DFT results

We ran a collision-limit estimate on ωB97M-V//PBE0-D3(BJ) with Lindemann falloff on the gas-phase reaction RuOF → RuF + O (remark: not checked against measurements; unsure, as CCSD(T) disagrees; a ground state's spin is unsure; spin-orbit coupling is treated only roughly) and found that its log10(k_max / s⁻¹) at 300 °C in 100 Pa N2, with k_max an upper bound on the rate constant is -34.9. When the gas-phase reaction HBr → Br + H is calculated with a collision-limit estimate on PBE0-D3(BJ) with Lindemann falloff (remark: not checked against measurements), the log10(k_max / s⁻¹) at 300 °C in 100 Pa N2, with k_max an upper bound on the rate constant is -25.1. We ran a collision-limit estimate on ωB97M(2)//PBE0-D3(BJ) with Lindemann falloff on the gas-phase reaction ZrCp2Cl2 → ZrCpCl2 + Cp (remark: not checked against measurements) and found that its log10(k_max / s⁻¹) at 300 °C in 100 Pa N2, with k_max an upper bound on the rate constant is -13.9. We ran a collision-limit estimate on r2SCAN-D4//PBE0-D3(BJ) with Lindemann falloff on the gas-phase reaction CH2CHCHCCH2 → CH2CHCCCH2 + H (remark: not checked against measurements) and found that its log10(k_max / s⁻¹) at 300 °C in 100 Pa N2, with k_max an upper bound on the rate constant is -13.3. When the gas-phase reaction CH3N(CH3)CH2CH2NCH2 → CH3N(CH3)CH2CH2 + CH2N is calculated with a collision-limit estimate on PBE0-D3(BJ) with Lindemann falloff (remark: not checked against measurements), the log10(k_max / s⁻¹) at 300 °C in 100 Pa N2, with k_max an upper bound on the rate constant is -6.8. We ran a collision-limit estimate on ωB97M-V//PBE0-D3(BJ) with Lindemann falloff on the gas-phase reaction CH3NC(CH3)NCO → CH3C(N)NCO + CH3 (remark: not checked against measurements) and found that its log10(k_max / s⁻¹) at 300 °C in 100 Pa N2, with k_max an upper bound on the rate constant is -11.5. When the gas-phase reaction CFCOH → CFCO + H is calculated with a collision-limit estimate on PBE0-D3(BJ) with Lindemann falloff (remark: not checked against measurements), the log10(k_max / s⁻¹) at 300 °C in 100 Pa N2, with k_max an upper bound on the rate constant is -10.1. We ran a collision-limit estimate on CCSD(T)//PBE0-D3(BJ) with Lindemann falloff on the gas-phase reaction MoOF4 → MoF4 + O (remark: not checked against measurements) and found that its log10(k_max / s⁻¹) at 300 °C in 100 Pa N2, with k_max an upper bound on the rate constant is -33.7. When the gas-phase reaction AlH2(N(CH3)2) → AlH(N(CH3)2) + H is calculated with a collision-limit estimate on ωB97M-V//PBE0-D3(BJ) with Lindemann falloff (remark: not checked against measurements), the log10(k_max / s⁻¹) at 300 °C in 100 Pa N2, with k_max an upper bound on the rate constant is -16.5. We ran a collision-limit estimate on r2SCAN-D4//PBE0-D3(BJ) with Lindemann falloff on the gas-phase reaction CH2CHCHCCCH2 → CH2CCHCCCH2 + H (remark: not checked against measurements) and found that its log10(k_max / s⁻¹) at 300 °C in 100 Pa N2, with k_max an upper bound on the rate constant is -15.8. We ran a collision-limit estimate on PBE0-D3(BJ) with Lindemann falloff on the gas-phase reaction Al(C2H5)2(CH3) → Al(C2H5)2 + CH3 (remark: not checked against measurements) and found that its log10(k_max / s⁻¹) at 300 °C in 100 Pa N2, with k_max an upper bound on the rate constant is -12.4. We ran a collision-limit estimate on PBE0-D3(BJ) with Lindemann falloff on the gas-phase reaction TaBr5 → TaBr4 + Br (remark: not checked against measurements) and found that its log10(k_max / s⁻¹) at 300 °C in 100 Pa N2, with k_max an upper bound on the rate constant is -7.9. When the gas-phase reaction Co(tmeda)Cl2 → Co(CH3N(CH2)CH2CH2N(CH3)CH3)Cl + HCl (tmeda: tetramethylethylenediamine) is calculated with transition-state theory on ωB97M-V with Lindemann falloff (remark: this method missed its lab check on main-group rates; the saddle lies below the separated products; a ground state's spin is unsure; a bond opens before this saddle, over an unknown barrier), the log10(k_max / s⁻¹) at 300 °C in 100 Pa N2, with k_max an upper bound on the rate constant is -8.6. When the gas-phase reaction Ir(acac)3 → Ir(acac)2 + acac (acac: acetylacetonate) is calculated with a collision-limit estimate on PBE0-D3(BJ) with Lindemann falloff (remark: not checked against measurements), the log10(k_max / s⁻¹) at 300 °C in 100 Pa N2, with k_max an upper bound on the rate constant is -5.6. We ran a collision-limit estimate on ωB97M-V//PBE0-D3(BJ) with Lindemann falloff on the gas-phase reaction AlH(CH3)Cl → AlHCl + CH3 (remark: not checked against measurements) and found that its log10(k_max / s⁻¹) at 300 °C in 100 Pa N2, with k_max an upper bound on the rate constant is -15.3. We ran a collision-limit estimate on PBE0-D3(BJ) with Lindemann falloff on the gas-phase reaction SiI(CH3)3 → SiI(CH3)2 + CH3 (remark: not checked against measurements) and found that its log10(k_max / s⁻¹) at 300 °C in 100 Pa N2, with k_max an upper bound on the rate constant is -14.3. When the gas-phase reaction Ir(acac)(cod) → Ir(cyclo[CH2CH2CHCHCH2CHCHCH])(acac) + H (acac: acetylacetonate, cod: 1,5-cyclooctadiene) is calculated with a collision-limit estimate on r2SCAN-D4//PBE0-D3(BJ) with Lindemann falloff (remark: not checked against measurements), the log10(k_max / s⁻¹) at 300 °C in 100 Pa N2, with k_max an upper bound on the rate constant is -15.1. We ran a collision-limit estimate on r2SCAN-D4//PBE0-D3(BJ) with Lindemann falloff on the gas-phase reaction SiCl3OCH(CH2N(CH3)2)(CH3) → SiCl3OCH(CH2NCH3)(CH3) + CH3 (remark: not checked against measurements) and found that its log10(k_max / s⁻¹) at 300 °C in 100 Pa N2, with k_max an upper bound on the rate constant is -6.1. We ran a collision-limit estimate on PBE0-D3(BJ) with Lindemann falloff on the gas-phase reaction Co(CH2CHCH2)(CO)3 → Co(CO)3 + CH2CHCH2 (remark: not checked against measurements) and found that its log10(k_max / s⁻¹) at 300 °C in 100 Pa N2, with k_max an upper bound on the rate constant is 1.3. When the gas-phase reaction MoO2F2 → MoOF2 + O is calculated with a collision-limit estimate on ωB97M-V//PBE0-D3(BJ) with Lindemann falloff (remark: not checked against measurements), the log10(k_max / s⁻¹) at 300 °C in 100 Pa N2, with k_max an upper bound on the rate constant is -36.7. When the gas-phase reaction Al(iPr-amd)(CH3)2 → Al(iPr-amd)(CH3) + CH3 (iPr-amd: N,N'-diisopropylacetamidinate) is calculated with a collision-limit estimate on CCSD(T)//PBE0-D3(BJ) with Lindemann falloff (remark: not checked against measurements), the log10(k_max / s⁻¹) at 300 °C in 100 Pa N2, with k_max an upper bound on the rate constant is -14.4. When the gas-phase reaction Al(N(CH3)2)2(Me-amd) → Al(CH3NCH2)(N(CH3)2)(Me-amd) + H (Me-amd: N,N'-dimethylacetamidinate) is calculated with a collision-limit estimate on PBE0-D3(BJ) with Lindemann falloff (remark: not checked against measurements), the log10(k_max / s⁻¹) at 300 °C in 100 Pa N2, with k_max an upper bound on the rate constant is -14.9. When the gas-phase reaction Al(CH3)F2 → AlF2 + CH3 is calculated with a collision-limit estimate on ωB97M-V//PBE0-D3(BJ) with Lindemann falloff (remark: not checked against measurements), the log10(k_max / s⁻¹) at 300 °C in 100 Pa N2, with k_max an upper bound on the rate constant is -15.9. We ran a collision-limit estimate on CCSD(T)//PBE0-D3(BJ) with Lindemann falloff on the gas-phase reaction WO2Cl → WO2 + Cl (remark: not checked against measurements) and found that its log10(k_max / s⁻¹) at 300 °C in 100 Pa N2, with k_max an upper bound on the rate constant is -27.3.